Computed values

tetragonal (P42/nmc) HfO2 with Mg on 6.25% of the cation sites and compensating vacancies on 3.12% of the O sites, stress-free, one quasi-random Hf30Mg2O62 cell by r2SCAN+rVV10 (remark: not checked against measurements; the tetragonal cell is distorted, and is tetragonal only on average) => Hill bulk modulus 187 GPa, Hill shear modulus 78 GPa
CH<sub>3</sub>CH<sub>2</sub>CH<sub>2</sub> adsorbed on the Si/Ti-terminated Ti<sub>5</sub>Si<sub>3</sub>(0001) surface by rev-vdW-DF2 (remark: this method missed its lab check; the program warned about an electronic state) => formation energy (against CH4(g) and H2(g)) 0.30 eV
Si<sub>0.5</sub>Ge<sub>0.5</sub>(100)-(2×1):H with one H per dimer atom, O atom (in OH; bonded to H, and to Si of the surface; one of 2 alike) of reacted H2O2 (split into 2 × OH (on Si)), coverage 0.82 × 10¹⁴ cm⁻² by PBEsol ΔSCF on r2SCAN+rVV10 geometries (remark: not checked against measurements; one random arrangement of the alloy; other products may be lower) => core-level O 1s binding-energy shift (relative to O bonded to H and O in gaseous H2O2) -4.35 eV
titanium disilicide [Cmcm], free-standing (110) nanofilm (thickness 0.46 nm), 8-atomic-layer slab with two Si-terminated surfaces, each cleaved 0.40 Å above the underlying Si layer by DFT-r2SCAN => relaxed interlayer spacing (layers 1 and 2 from the top) 0.462 Å, relaxed interlayer spacing (layers 2 and 3 from the top) 0.644 Å, relaxed interlayer spacing (layers 3 and 4 from the top) 0.211 Å
hexagonal gallium(III) nitride, vacant Ga site next to substitutional As on the N site (VGa–AsN), charge -2, spin 1/2, about Cs symmetry, nucleus: Ga with 3 N at 1.94 to 1.97 Å and 1 As at 2.37 Å, 2.37 Å from the atom with the most spin by DFT-HSE06 (remark: the isotropic part lacks core polarization) => isotropic ⁶⁹Ga hyperfine coupling a 73.7 MHz, axial ⁶⁹Ga hyperfine coupling b (A∥ = a + 2b) 10.5 MHz
CH<sub>2</sub>NH<sub>2</sub>* → CH<sub>2</sub>* + NH<sub>2</sub>* step on the Si-terminated ZrSi<sub>2</sub>(021) slab (bulk axes ordered c < a < b) by harmonic transition-state theory on rev-vdW-DF2 (remark: this method missed its lab check on barriers) => log10 of the forward rate constant in s⁻¹ (200 °C) -2.8, log10 of the forward rate constant in s⁻¹ (300 °C) 0.0, log10 of the forward rate constant in s⁻¹ (400 °C) 2.0, log10 of the backward rate constant in s⁻¹ (300 °C, per site at unit coverages) -8.4
HCl on Cl-precovered Ru(0001) (7.9 Cl/nm²), surface cell area 1.02 nm² by optB88-vdW//rev-vdW-DF2 (remark: the same calculation in rev-vdW-DF2 missed its lab check on clean surfaces) => adsorption energy (negative if bound) -0.21 eV
melt-quenched amorphous InGaZnO<sub>4</sub> (quench rate 270 K/ps), Zn atom (bonded to 4 O; 3.31 Å from the defect) at an O vacancy (charge +2; the missing O was bonded to 1 In and 2 Zn; nearest metals Zn at 1.9 Å, Zn at 2.3 Å, In at 2.4 Å, Zn at 3.3 Å and In at 3.3 Å) by HSE06 on r2SCAN geometries (remark: such values missed their lab check; a learned potential made the glass) => quadrupole coupling C_Q of ⁶⁷Zn 12.9 MHz
Mo growth on Mo(111) by thermal ALD, half-cycle A: MoCl<sub>4</sub>, half-cycle B: CH<sub>3</sub>OH, doses: 10 Pa for 2 s then 100 Pa for 10 s, with 5 s purges by a mean-field microkinetic model on rev-vdW-DF2 (worse than guessing on published processes) (remark: this model missed its lab check; saturation is unsure, as dense layers rebuild the surface; no growth of Mo, with solid C favoured; that may be false, as this functional puts deposition too far uphill) => net Mo growth per cycle (400 °C) 0.023 atoms/nm²
bare Ir(111), C atom (bonded to H, 2 C and Ru, and to Ir of the surface) of intact adsorbed Ru(EtCp)2, coverage 0.98 per nm² by r2SCAN+rVV10 (remark: partly dissociated, with a bond stretched by over 18%; at best metastable, as a reacted form is lower) => bond length C-H 1.33 Å, bond length C-C 1.47 Å, bond length C-Ru 2.20 Å, bond length C-Ir (to the surface) 2.07 Å, height above the adsorbate-free surface's top heavy atom 2.2 Å
OH-terminated SiO<sub>2</sub>(101) (α-cristobalite, single silanols, 4.9 OH nm⁻²), etch step (*O)SiF3 + NH3(g) → *OH + SiF3(NH2)(g) (NH3 breaking the last Si-O back bond; once the site has reacted with 2 HF), 1.63 nm² surface cell by r2SCAN+rVV10 => highest occupied level of the slab (after the step, with any gaseous product gone, relative to vacuum) -7.79 eV, lowest unoccupied level of the slab (after the step, with any gaseous product gone, relative to vacuum) -1.35 eV, change in the cell's outward dipole (after the step, with any gaseous product gone, from the surface before the step) 0.36 e Å
CaPd2Si2 [I4/mmm], r2SCAN structure by r2SCAN + Boltzmann transport with a constant mean free path (remark: not checked against measurements) => transverse orbital magnetoresistance Δρ/ρ (averaged over three axes, with field times mean free path at 100 T nm) 1.2 %, transverse orbital magnetoresistance Δρ/ρ (averaged over three axes, with field times mean free path at 1000 T nm) 34 %, longitudinal orbital magnetoresistance Δρ/ρ (averaged over three axes, with field times mean free path at 100 T nm) 0.69 %, longitudinal orbital magnetoresistance Δρ/ρ (averaged over three axes, with field times mean free path at 1000 T nm) 19 %